Calculated properties

PBE0-D3(BJ)/SMD//B3LYP-D4 gives the aqueous cleavage of the In-O bond of In(OH)2(H2O)-OSn(OH)3 (a cluster model of an oxide of In, Ga, Zn or Sn, such as IGZO or ITO) by F⁻ (3 further explicit waters, etchant at 1 mol/L, a path on which the metal first binds the new group) (remark: this method missed its lab check; the metal has fewer neighbors than in many solids, so may react far more easily than its film; the metal may hold too few waters; ωB97M-V's barriers on metals are below measured ones; forms with a further bridge, which can be much lower, were left out) a Gibbs energy barrier at 25 °C (largest rise from the reactants or any minimum reached first) of 35.1 kJ/mol and a log10 of the Eyring rate per bond in s⁻¹ (25 °C, 1 mol/L of etchant) of 6.7.
ωB97M-V/SMD//B3LYP-D4 gives the aqueous cleavage of the Si-O bond of Si(OH)F2-OSiH3 (a cluster model of SiO2) by H3PO4 with H3O⁺ (3 further explicit waters, etchant at 1 mol/L, its parts already together, associative path) (remark: this method missed its lab check) a Gibbs energy barrier at 25 °C (largest rise from the reactants or any minimum reached first) of 55.9 kJ/mol and a log10 of the Eyring rate per bond in s⁻¹ (25 °C, 1 mol/L of preassociated etchant) of 3.0.
DLPNO-CCSD(T)/CBS//B3LYP-D4 plus ωB97M-V/SMD solvation predicts that Si(CH$_{3}$)(OH)$_{2}$–OH + HF$_{2}$⁻(aq) (Si–O cleavage, low-k SiCOH cluster model) (3 further explicit waters, etchant at 1 mol/L, associative path) (remark: this method missed its lab check) has a Gibbs energy barrier at 25 °C (largest rise from the reactants or any minimum reached first) of 71.5 kJ/mol and a log10 of the Eyring rate per bond in s⁻¹ (25 °C, 1 mol/L of etchant) of 0.3.
LC-ωPBE-D3(BJ)/SMD//B3LYP-D4 predicts that the aqueous etch step in which H$_{3}$PO$_{4}$ breaks the Si-N bond of Si(OH)$_{2}$-NH in silicon nitride modeled as the ring cluster Si(OH)$_{2}$NH(SiH$_{2}$NH) (3 further explicit waters, etchant at 1 mol/L, an alternative to the lowest path found, associative path) (remark: this method missed its lab check; rough, as a constrained structure stands in for a saddle; ωB97M-V's Si-N barriers are far below those from measured etch rates) has a Gibbs energy barrier at 25 °C (largest rise from the reactants or any minimum reached first) of 12.4 kJ/mol.
ωB97M-V/C-PCM//B3LYP-D4 predicts that HF attack in water that cleaves the Si–N bond at the Si(NH$_{2}$)-NH corner of a Si$_{4}$(NH)$_{6}$ cage (a model of silicon nitride with the other corners H-capped) (3 further explicit waters, etchant at 1 mol/L, an alternative to the lowest path found, associative path) (remark: this method missed its lab check; ωB97M-V's Si-N barriers are far below those from measured etch rates) has a Gibbs energy barrier at 25 °C (largest rise from the reactants or any minimum reached first) of 30.5 kJ/mol.
LC-ωPBE-D3(BJ)/SMD//B3LYP-D4 gives the aqueous oxidation of the Si-H bond of Si-H on the dimer of a nine-atom cage cut from Si(100) and capped with H (a cluster model of silicon) by H2O2 (3 further explicit waters, etchant at 1 mol/L, an alternative to the lowest path found, one-step oxidation) (remark: this method missed its lab check) a Gibbs energy barrier at 25 °C (largest rise from the reactants or any minimum reached first) of 199.5 kJ/mol.
DLPNO-CCSD(T)/CBS//B3LYP-D4 plus ωB97M-V/SMD solvation gives the aqueous oxidation of the Si-Si bond of Si(OH)3-SiH3 (a cluster model of silicon) by H2O2 (3 further explicit waters, etchant at 1 mol/L, multistep oxidation) (remark: this method missed its lab check) a Gibbs energy barrier at 25 °C (largest rise from the reactants or any minimum reached first) of 100.8 kJ/mol and a log10 of the Eyring rate per bond in s⁻¹ (25 °C, 1 mol/L of etchant) of -4.9.
ωB97M-V/C-PCM//B3LYP-D4 gives the aqueous-phase scission of the Si-O linkage by NH$_{3}$ in the Si(OSiH$_{3}$)$_{2}$(CH$_{3}$)-OSiH$_{3}$ cluster representing a low-κ SiCOH dielectric (3 further explicit waters, etchant at 1 mol/L, associative path) (remark: this method missed its lab check) a Gibbs energy barrier at 25 °C (largest rise from the reactants or any minimum reached first) of 143.1 kJ/mol and a log10 of the Eyring rate per bond in s⁻¹ (25 °C, 1 mol/L of etchant) of -12.3.